DFT results

## H_i in the SiO2/Si(001) interface region under −1.5% biaxial strain, depth of 1.4 Å in amorphous SiO2 from interface 1, 1 Si neighbor(s) in charge state +1, 1 O neighbor(s) in charge state -1
TASK results
remark: one site in one model; its rebonding leaves an atom further out short of a bond; the H stays a proton, with its electrons on the stack's own atoms; the same calculation in HSE06 missed its lab check
effective correlation energy U (charge 0): -0.55 eV

## V_O near the SiO2/GaN(1-100) interface, mixed Ga/Si coordination (1 Ga, 1 Si), 0.7 Å inside a-SiO2 from interface 1
hybrid DFT (HSE06) results
remark: one site in one model; this method missed its lab check
effective correlation energy U (charge +1): 0.88 eV

## near-interface hydrogen interstitial in HfO2/SiO2/strained Si0.75Ge0.25(001) (lattice-matched in plane to Si), 0.6 Å into the Si0.75Ge0.25 from interface 1, the upper (001) face of Si0.75Ge0.25 against SiO2, bonded to 2 Si at charge +1, bonded to 1 Si at charge -1
HISS results
remark: one site in one model; its rebonding leaves an atom further out short of a bond; the same calculation in HSE06 missed its lab check
effective correlation energy U (charge 0): -0.35 eV

## Al vacancy near the pseudomorphic Al0.5Ga0.5N/GaN(0001) interface, Al0.5Ga0.5N side, 4.1 Å from interface 1, adjacent GaN (0001) with Ga polarity, 4 N bonded site
TASK results
remark: one site in one model; the same calculation in HSE06 missed its lab check
effective correlation energy U (charge -1): 0.45 eV
effective correlation energy U (charge -2): 0.28 eV